When the Hᵢ–V(In) center in InGaZnO₄ in P2/m (Ga and Zn ordered in rows, charge -2, on the In site with 6 O at 2.15 to 2.21 Å, atom: O with 1 Zn at 1.89 Å and 2 In at 2.06 Å, 2.4 Å from the defect) is calculated with PBEsol ΔSCF on r²SCAN geometries (remark: such values missed their lab check), the core-level O 1s binding-energy shift (relative to the same site in the perfect crystal) is -1.52 eV and the core-level O 1s binding-energy shift (relative to the mean over O's sites in the perfect crystal) is -1.76 eV.

When an O atom (in C13H17HfO; bonded to C and Hf; accepting an H bond from O) of the adsorbed product of the step O-H* + Hf(MeCp)2Me(OMe) → O-Hf(MeCp)2(OMe)* + CH4 on hydroxyl-terminated α-Al₂O₃(0001) at a bridging OH coverage of 15.3 nm⁻² (surface coverage 0.73 nm⁻²) is calculated with PBEsol ΔSCF on r²SCAN+rVV10 geometries (remark: not checked against measurements; the product may have lower forms), the core-level O 1s binding-energy shift (relative to O bonded to C and Hf in gaseous Hf(MeCp)2Me(OMe)) is -1.16 eV.

When the Hᵢ–C(Si) center in low quartz (SiO₂) (charge +1, atom: O with 1 H at 0.97 Å and 1 Si at 1.63 Å, 1.0 Å from the defect) is calculated with PBEsol ΔSCF on r²SCAN geometries (remark: such values missed their lab check), the core-level O 1s binding-energy shift (relative to the perfect crystal) is 0.96 eV.

We ran PBEsol ΔSCF on r²SCAN+rVV10 geometries on an O atom (bonded to H and C, and to Hf of the surface; donating an H bond to O) of intact adsorbed BuOH on amorphous HfO₂ with a surface OH density of 6.7 nm⁻² (surface coverage 0.84 nm⁻²) (remark: not checked against measurements; one small patch, and a learned potential made the glass) and found that its core-level O 1s binding-energy shift (relative to O bonded to H and C in gaseous BuOH) is -1.23 eV.

When an O atom (bonded to 3 Al at 1.76 to 1.93 Å; 4.4 Å from the defect's centre; 1.4 Å into the amorphous Al2O3 from the interface at the N face (000-1) of Al0.25Ga0.75N) at an O vacancy (charge +2; 1.1 Å into the amorphous Al2O3 from the interface at the N face (000-1) of Al0.25Ga0.75N) in a stack of Al2O3 on Al0.25Ga0.75N(0001) is calculated with PBEsol ΔSCF on HSE06 geometries (remark: atoms' shifts narrowly missed their lab check; one small model of the interface; the glass has partly ordered; includes a wider rearrangement of the stack; not converged with the cell's size), the core-level O 1s binding-energy shift (relative to the same atom without the defect) is 1.55 eV and the initial-state part of the O 1s shift (relative to the same atom without the defect) is 1.42 eV.

When an O atom (neighbours Zn at 1.98 Å (which has 4 O), In at 2.15 Å (6 O), In at 2.20 Å (6 O); 2.67 Å from the defect) at interstitial H (charge -1; as H on metal; nearest metals Zn at 1.7 Å, In at 1.8 Å, Zn at 2.6 Å, Zn at 3.1 Å and Ga at 3.2 Å) in non-crystalline In–Ga–Zn oxide with [In]:[Ga]:[Zn] = 5:1:3 is calculated with HSE06 ΔSCF on r²SCAN geometries (remark: not checked against measurements; a learned potential made the glass; usually not the lowest form at this charge; without the cell's charged background, about 0.2 eV higher per unit of positive charge), the core-level O 1s binding-energy shift (relative to its element's mean in the defect-free film) is -0.73 eV.

When an O atom (neighbours Ga at 1.86 Å (which has 4 O), Ga at 1.91 Å (4 O), Ga at 2.03 Å (5 O); 3.89 Å from the defect) at interstitial H (charge -1; as H on metal; nearest metals Ga at 1.6 Å, Ga at 1.9 Å, Ga at 2.8 Å, Ga at 2.9 Å and Ga at 2.9 Å) in Ga₂O₃ with an amorphous structure is calculated with LAK ΔSCF on r²SCAN geometries (remark: not checked against measurements; a learned potential made the glass; usually not the lowest form at this charge; without the cell's charged background, about 0.2 eV higher per unit of positive charge), the core-level O 1s binding-energy shift (relative to its element's mean in the defect-free film) is -0.24 eV.